DFT results

orthorhombic Al7GaN8 (Fmm2), V(Al)^0 (site 2 of 4), 48-atom cell, from the pure elements by LDA (remark: doubtful: it includes the strain energy of another functional's geometry) => energy of formation 8.30 eV
monoclinic Cu2HfSe2Te (C2/m), (110)-oriented surface, 7.7 Å film by HSE => calculated bandgap 2.05 eV
orthorhombic B4Mn2Mo (Immm), B(Mn)^0, 35-atom cell, from the pure elements by r²SCAN+rVV10 (remark: doubtful: it includes the strain energy of another functional's geometry) => energy of formation 3.61 eV
tetragonal Au2Nb3 (I4/mmm), (110)-oriented surface, 4.8 Å film by HISS => calculated bandgap 0.00 eV
tetragonal NbRh (P4/mmm), substitutional vanadium on the Nb site, 1 in 16 by N12 (remark: doubtful: it includes the strain energy of another functional's geometry) => substitution energy 0.19 eV
triclinic GeS4Se4SiSn2 (P-1) by r²SCAN+D3(BJ) => harmonic average of the effective mass of holes over crystal directions 0.455 mₑ, energy relative to the composition-weighted average of SnGeS2Se2 and SnSiS2Se2 in their C2/m forms -1.524 meV atom⁻¹
rhombohedral nickel(II) selenide (R-3m), 2D slab, 1 layer by r²SCAN+D3(BJ) => mean nearest-neighbor separation 2.304 Å, distance between the outermost atomic planes 3.193 Å, unit-cell parameter a 3.697 Å
cubic Ba2O6ScSn (Fm-3m), V(Ba)^0, 30-atom cell, from the pure elements by r²SCAN+SOC (remark: doubtful: it includes the strain energy of another functional's geometry) => energy of formation 10.47 eV
orthorhombic AsBa2BiCd (Cmc2_1), Ge(As), 1 in 6 by AM05 (remark: doubtful: it includes the strain energy of another functional's geometry) => substitution energy 1.55 eV
hexagonal InLaNi (P-62m), (10-10)-oriented surface, 19.2 Å film by GAM => vacuum work function 2.76 eV
tetragonal BiSbTi2Zr2 (I4mm) by PET-MAD-S 1.6 (machine-learned potential) (remark: without LO-TO splitting) => ω_max(Γ) 277 1/cm
Fe4Pt5Ni4 (P-1), neutral Fe vacancy, 26-atom cell by GGA-PBEsol => density of states N(E) averaged over approximately EF ± 0.4 eV 1.027 states/eV per atom, spin polarization near the Fermi level -39.41 %, net spin magnetic moment per cell 28.75 μ_B, maximum local spin moment 3.028 μ_B